First-principles data

With r2SCAN+rVV10, we obtain for In5PbSb3Te (P1, #1) a computed band gap of 0.00 eV.
With an optimally tuned hybrid with spin-orbit coupling, we obtain for Hf3SnO8 (P2, #3) a computed band gap of 6.24 eV.